Computed values

We ran r2SCAN+rVV10 on the reaction Si2H6(g) → SiH3* + SiH3* (dissociative adsorption) at the two atoms of one dimer (bare As and bare As) on clean AlAs(001)-c(4×4)β (middle dimer of its block, 1.28 nm² cell) (remark: other bonds change too) and found that its zero-point correction to the reaction energy from the separated reactants to the product is 0.02 eV.

We ran r2SCAN+rVV10 on the etch step (*N)2(*NH)SiF + HCl(g) → (*N)(*NH)SiClF + *NH (HCl breaking the Si-N back bond (to *N)) on amorphous Si3N4 surface terminated with 4.3 NH2 and 4.3 NH per nm² (at the Si atom initially bonded to one F (1.61 Å) and three N (1.70, 1.78, 1.82 Å), 1.78 Å bond cleaved, 1.16 nm² surface cell) (remark: its edge-sharing tetrahedra may be unusually reactive; one patch of a glass that a learned potential made; one site of one small amorphous model; the surface is metastable, as it has a lower form) and found that its ZPE correction to the reaction energy (separated reactants → product) is 0.18 eV.

We ran r2SCAN+rVV10 on the etch step *RuCl + *Cl → RuCl2(g) (the Ru is an adatom, and takes Cl from the terrace) on Ru(10-10) whose terrace holds 1.1 Cl atoms per nm² (0.92 nm² surface cell) (remark: r2SCAN+rVV10's magnetism here may be an artefact; the open-shell product is less sure) and found that its ΔZPE for the step to the separated products is -0.04 eV.

When the reaction OH* + H* → H2O(g) (recombinative desorption) at an adatom and the nearest rest atom (N-H and Ga-OH) on otherwise H-terminated GaN(0001)-(2×2) with N adatoms (1.05 nm² surface cell) is calculated with r2SCAN+rVV10 (remark: other bonds change too), the zero-point vibrational contribution to the energy of reaction to the separated products is -0.08 eV.

We ran r2SCAN+rVV10 on the reaction CH2CH(CH3)2* → H* + CH2C(CH3)2(g) (β-hydride elimination; the group's β H atom goes to a surface Ge atom that is two bonds from its site) at the two atoms of one dimer (Ge-CH2CH(CH3)2 and Ge-H) on otherwise adsorbate-free Si(001)(2×1) whose topmost atomic layer is Ge (2.36 nm² supercell) (remark: a state with two lone dangling bonds may have a lower, spin-polarized form) and found that its ΔZPE (reactants → separated products) is -0.13 eV.

When the reaction O-AlBr2* + H2O → O-AlBr(OH)* + HBr (co-reactant's ligand exchange; following O-H* + AlBr3 → O-AlBr2* + HBr; the grafted Al is bonded to one O and one OH of the surface) on α-cristobalite SiO2(101) with 4.9 single silanols per nm² (1.63 nm² cell) is calculated with r2SCAN+rVV10, the ΔE_ZPE of reaction, separated products minus separated reactants is -0.06 eV.

We ran r2SCAN+rVV10 on the etch step *NH2 + *NH → *N + NH3(g) (NH3 forming from NH2 and a neighbouring NH; once the site has reacted with 3 HF) on bare ZrN(100) (1.36 nm² cell) (remark: its electronic state is in doubt; the initial surface may have a lower form) and found that its ΔZPE for the step to the separated products is -0.06 eV.

We ran r2SCAN+rVV10 on the etch step F2(g) → 2 F (together on 1 Hf), with the surface's Hf-O and O-O formed, and O-Hf parted (F2 breaking its F-F bond) on clean amorphous HfO2 surface (1.19 nm² surface cell) (remark: one patch of a glass that a learned potential made; other bonds change too) and found that its zero-point energy correction to the reaction energy, from separated reactants to product is 0.08 eV.

We ran r2SCAN+rVV10 on the etch step (*Si)3SiBr + HCl(g) → (*Si)2SiBrCl + *SiH (HCl breaking the Si-Si back bond) on (111) surface of silicon with every outermost atom terminated by a single hydrogen atom (1.15 nm² surface cell) (remark: other bonds change too; the product probably lies well above its usual form) and found that its ZPE correction to the reaction energy (separated reactants → product) is 0.08 eV.

When the reaction SiH2Cl2 → SiH2Cl* + Cl* (dissociative adsorption) on bare Ti(0001) surface (1.19 nm² surface cell) is calculated with r2SCAN+rVV10 (remark: other bonds change too; r2SCAN+rVV10's magnetism here may be an artefact), the zero-point energy correction to the reaction energy from the separated reactants to the product is -0.06 eV.

We ran r2SCAN+rVV10 on the reaction Cl(g) + H* → HCl(g) (abstraction by a radical) at a surface C atom on H/diamond(110) (1.07 nm² surface cell) and found that its ZPE contribution to the overall reaction energy, with reactants and products both at infinite separation is -0.17 eV.

When the ligand transfer F* + Hacac → acac* + HF, which hands acac to a top Ga atom (originally bonded to 5 F) on amorphous GaF3 (1.39 nm² cell) is calculated with r2SCAN+rVV10 (remark: one site of one small amorphous model; other bonds change too; the product has a lower form), the ZPE(separated products) − ZPE(separated reactants) is -0.09 eV.

We ran r2SCAN+rVV10 on the reaction SiF4(g) → SiF3* + F* (dissociative adsorption) at two neighbouring top atoms (bare Si and bare Si) on 4H-SiC (0001) surface with the remaining sites H-covered (0.98 nm² surface cell) (remark: its electronic state is in doubt) and found that its zero-point energy correction to the reaction energy from the separated reactants to the product is 0.04 eV.

We ran r2SCAN+rVV10 on the reaction Si2Cl6 → SiCl3* + SiCl3* (dissociative adsorption; SiCl3 = trichlorosilyl) on bare (110) face of rutile TiO2 (1.15 nm² surface cell) (remark: sensitive to the slab's thickness) and found that its zero-point energy correction to the reaction energy from the separated reactants to the product is 0.03 eV.

We ran r2SCAN+rVV10 on the reaction SnCl3* + H* → SnCl2* + HCl(g) (elimination from an adsorbed fragment; the group's Cl leaves with the other site's H) at two bonded surface atoms (Ge-SnCl3 and Ge-H) on otherwise H-terminated Ge(110) (1.36 nm² surface cell) (remark: the path's product lies well above the lowest) and found that its zero-point vibrational contribution to the energy of reaction to the separated products is -0.07 eV.

We ran r2SCAN+rVV10 on the reaction O-H* + AlMe3 → O-AlMe2* + CH4 (first ligand exchange) on hydroxylated hexagonal-phase La2O3 (0001) (OH coverage = 10.0 nm⁻²) (1.20 nm² surface cell) (remark: other bonds change too) and found that its ZPE contribution to the overall reaction energy, with reactants and products both at infinite separation is 0.05 eV.

When the reaction Se-Se + H2 → Se-H + H-Se of one molecule with one Se-Se bond in GeSe2 glass (at one 2.41 Å bond picked for a low transition state, with the attacked Se bonded to 1 Ge and 1 Se, and the leaving Se to 1 Se and 1 Ge at an angle of 96° to the bond) is calculated with r2SCAN+rVV10 (remark: a learned potential made the glass; other bonds change too), the ZPE correction to the reaction energy (from the gas-phase molecule and pristine glass) is 0.11 eV.

When the reaction O-Zr(C5H5)(NMe2)2* + H2O → O-Zr(C5H5)(NMe2)(OH)* + HNMe2 (co-reactant's ligand exchange; following O-H* + ZrCp(NMe2)3 → O-Zr(C5H5)(NMe2)2* + HNMe2; the grafted Zr is bonded to one O of the surface; one surface proton has also moved) on amorphous Ta2O5 with 4.7 OH per nm² (1.27 nm² cell) is calculated with r2SCAN+rVV10 (remark: one patch of a glass that a learned potential made; other bonds change too; the starting surface has a lower form), the ZPE contribution to the overall reaction energy, with reactants and products both at infinite separation is 0.10 eV.

We ran r2SCAN+rVV10 on the reaction Zn-O + HF → Zn-F + H-O of one molecule with one Zn-O bond in Zn2SiO4 glass (one reaction site selected for a low transition state, bond length 2.04 Å, 5 O on the attacked Zn, 1 Si and 2 Zn on the leaving O, angles to that bond at O of 104° and 125°) (remark: a learned potential made the glass; other bonds change too; the molecule falls apart with no barrier) and found that its ZPE correction to the reaction energy (from the gas-phase molecule and pristine glass) is 0.10 eV.

When the reaction O-Sn(iPr)(NMe2)2* + H2O → O-Sn(iPr)(NMe2)(OH)* + HNMe2 (co-reactant's ligand exchange; following O-H* + Sn(iPr)(NMe2)3 → O-Sn(iPr)(NMe2)2* + HNMe2; the grafted Sn is bonded to one O of the surface) on hydroxylated rutile-phase SnO2(110) bearing 4.7 terminal and 4.7 bridging OH groups per nm² (1.29 nm² surface cell) is calculated with r2SCAN+rVV10 (remark: other bonds change too; sensitive to the slab's thickness), the ZPE contribution to the overall reaction energy, with reactants and products both at infinite separation is 0.09 eV.

When the ligand transfer Cl* + Zn(C2H5)2 → C2H5* + ZnCl(C2H5), which hands C2H5 to a top Cu atom (originally bonded to 3 Cl) on CuCl(110) facet (1.60 nm² surface cell) is calculated with r2SCAN+rVV10 (remark: other bonds change too; the product has a lower form; the whole slab distorted, so it may not be the real surface), the ZPE(separated products) − ZPE(separated reactants) is 0.00 eV.

When the reaction Zn-O + HCl → Zn-Cl + H-O of one molecule with one Zn-O bond in InGaZnO4 glass (for cleavage of one typical 1.98 Å bond between the Zn under attack (bound to 4 O) and the departing O (bound to 3 Zn and 1 In, at 86°, 109° and 114° to that bond)) is calculated with r2SCAN+rVV10 (remark: a learned potential made the glass; other bonds change too; the molecule falls apart with no barrier; the attacked bond doesn't fully break; includes a lasting rearrangement of the glass), the ZPE correction to the reaction energy (from the gas-phase molecule and pristine glass) is 0.17 eV.